| Compound | Case | Method | Remark | Si 2p3/2 BE shift (reference: Si attached to Si and 3 H in Si2H6 vapor) [eV] | Initial-state Si 2p3/2 binding energy shift with respect to Si bound to 3 H and another Si in gaseous Si2H6 [eV] | Si 2p3/2 final-state shift vs. Si with 3 H and one Si as nearest neighbors in Si2H6 vapor [eV] |
|---|---|---|---|---|---|---|
| (OH + H)/Ge(100)-(2×1) (one pair per dimer, all OH on one side of the row) | Si atom (in SiH4, which has no bond to the surface; bonded to 4 H) of reacted Si2H6 (split into H3OSi (with OH from the slab, on Ge) and H4Si (with no bond to the surface)), surface concentration Γ = 0.78 nm⁻² | r2SCAN ΔSCF on r2SCAN+rVV10 geometries | not checked against measurements; other products may be lower | -1.18 | -0.10 | -1.08 |